Q: What does ωB97M-V//ωB97X-D3(BJ) give for the gas-phase dissociation CoF4⁻ → CoF3⁻ + F (remark: not checked against measurements)?
A: The E_diss at 0 K is 3.38 eV.

Q: What does r2SCAN meta-GGA give for Si at the Σ5 (310)[001] symmetric tilt grain boundary in bcc Mo (substituting for Mo 1.2 Å from the boundary plane, one solute atom per 0.78 nm²) (remark: this method missed its lab check)?
A: The solute segregation energy, referenced to a substitutional site in bulk Mo (negative values favour segregation) is -0.58 eV.

Q: What does transition-state theory on ωB97M-V//r2SCAN+rVV10 give for the reaction O-[C3H9Si]* + Hf(MeCp)2Me(OMe) → O-Hf(MeCp)2(OMe)* + [C3H9Si]Me (Hf(MeCp)2Me(OMe) = methoxo(methyl)bis(methylcyclopentadienyl)hafnium) at a full inhibitor layer of (dimethylamino)trimethylsilane (bound by SiMe3(NMe2) + H* → SiC3H9* + C2H7N; 2.5 per nm²) on amorphous HfO2 with 6.7×10¹⁴ OH/cm² (supercell area 1.19 nm², p_gas = 10 Pa) (remark: not checked against measurements; a higher saddle may lie on the way; a spectator ligand has slipped on or left its metal; an unconfirmed saddle; one patch of a glass that a learned potential made; with estimated vibrations)?
A: The log10 of the site-normalised net rate (s⁻¹) at 150 °C, parallel reactions not considered is -37.7, the log10 of the site-normalised net rate (s⁻¹) at 250 °C, parallel reactions not considered is -31.2 and the log10 of the site-normalised net rate (s⁻¹) at 350 °C, parallel reactions not considered is -26.9.

Task: estimate the r2SCAN-D4//ωB97X-D3(BJ) result for the gas-phase dissociative electron attachment e⁻ + SnF(dmamp) → Sn(dmamp)⁻ (rearranged) + F (dmamp: 1-dimethylamino-2-methyl-2-propoxo) (remark: not checked against measurements).
Answer: reaction threshold energy from thermochemistry at 0 K 4.94 eV